DFT results

In experiments on CaF2 (Fm-3m), the bulk modulus is 86 GPa (fluorite, equation of state). When cubic calcium fluoride is calculated with r²SCAN, the bulk modulus is 91 GPa.
We ran PET-OMat-S (machine-learned potential) on ordered In0.25Ga0.75P0.75Sb0.25 (P3m1, no. 156) and found that its formation energy is -0.24 eV per atom.
When Ra2ZnWO6 (radium zinc tungsten oxide) (Fm-3m, no. 225) is calculated with LDA, the formation energy is -2.72 eV per atom.
We ran r²SCAN+rVV10 on SrSn4 intermetallic (I4/mmm, no. 139) and found that its formation energy is -0.26 eV per atom.
When Au2NiSn intermetallic (P4/mmm, no. 123) is calculated with HSE12s, the calculated band gap is 0.00 eV.
When Si2CGe (P3m1, no. 156) (ε_biax = +2.4% in the (0001) plane) is calculated with r²SCAN, the density of states within about 0.2 eV of the Fermi level is 0.149 states/eV per atom, the Drude plasma energy (mean over directions) is 1.901 eV, the Drude plasma energy (in the basal plane) is 2.115 eV, the Drude plasma energy (along c) is 1.376 eV, the resistivity times mean free path, ρλ (mean over directions) is 56.01 10⁻¹⁶ Ω m² and the resistivity times mean free path, ρλ (in the basal plane) is 46.67 10⁻¹⁶ Ω m².
We ran GGA-PBEsol on ordered W0.5Mo0.5Ru (Pmmm, no. 47) and found that its density of states within about 0.2 eV of the Fermi level is 1.045 states/eV per atom, its mean Fermi velocity is 4.939 10⁵ m/s, its shear modulus (Hill average) is 135.6 GPa, its Young's modulus (Hill average) is 356.0 GPa, its Drude plasma energy (mean over directions) is 8.689 eV and its resistivity times mean free path, ρλ (mean over directions) is 4.467 10⁻¹⁶ Ω m².
When Ba2TaO4 (barium tantalum oxide) (I4/mmm, no. 139) is calculated with r²SCAN+D3(BJ), the volume is 15.9 Å³ per atom.
When ZrAuZn2 intermetallic (P4/mmm, no. 123) is calculated with HSE06, the bulk modulus is 111 GPa.
We ran HSE06 on CdSrBiAsO6 (R3, no. 146) and found that its volume is 13.1 Å³ per atom.
When ordered ZnS0.5Te0.5 (R3m, no. 160) (sheared by +1.8% between the [0001] and [1-100] axes) is calculated with GGA-PBEsol (remark: without LO-TO splitting), the highest zone-center phonon is 323 cm⁻¹.
We ran MS1 on Y2InSi (yttrium indium silicide) (Amm2, no. 38) and found that its density of states within about 0.2 eV of the Fermi level is 0.639 states/eV per atom.
When ordered K1.5Na0.5Mo0.5W0.5O4 (P3m1, no. 156) (+1% strain along the [11-20] axis, no transverse cell relaxation) is calculated with HSE06+BSE, the binding energy of the lowest direct exciton is 3.247 eV and the refractive index at 589 nm with excitons is 1.727.
When FeIr7 intermetallic (Fm-3m, no. 225) (under 20 GPa) is calculated with HISS (remark: not the ground state), the spin polarisation near the Fermi level is -3.48 % and the largest spin moment on one atom is 3.746 μB.
When Ga2BP3 (Cmc2_1, no. 36) (under uniaxial strain of +0.75% in the [010] direction) is calculated with GGA-PBEsol, the lowest optical phonon at the zone centre (negative if imaginary) is 94.22 cm⁻¹, the mean electronic relative permittivity is 10.99 and the long-wavelength refractive index (mean over directions) is 3.316.
We ran r²SCAN on BaPdGaSi2 (barium palladium gallium silicide) (I4mm, no. 107) and found that its formation energy is -0.52 eV per atom.